Simulation summary

When Ga2Ge7 (P2_1/m, no. 11) is calculated with r2SCAN, the magnetic moment is 0.00 μB/atom. We ran r2SCAN on CrSi3 (P-1, no. 2) and found that its volume is 13.9 Å³/atom. We ran r2SCAN on Sr3In2N4 (C2/m, no. 12) (no spin) and found that its formation energy is -0.56 eV/atom. When La2MoO6 (P-3, no. 147) is calculated with r2SCAN, the shear modulus is 60 GPa and the Young's modulus is 157 GPa. When Ir2FeAl (Fm-3m, no. 225) is calculated with r2SCAN, the density is 14.34 g/cm³, the cohesive energy is 6.24 eV/atom and the states at Fermi level is 0.50 per eV per atom. When the KNaW2O6(0 0 1) surface (P4/mmm, no. 123) is calculated with r2SCAN, the surface energy is 1.12 J/m2. When Cr2Co4P3 (Pm, no. 6) is calculated with r2SCAN, the density is 7.13 g/cm³, the energy above competing phases is 23 meV/atom, the cohesive energy is 4.51 eV/atom and the states at Fermi level is 0.35 per eV per atom. When GaSiBO5 (P2_1/c, no. 14) is calculated with r2SCAN+rVV10, the density is 3.42 g/cm³, the energy above competing phases is 67 meV/atom and the cohesive energy is 6.13 eV/atom.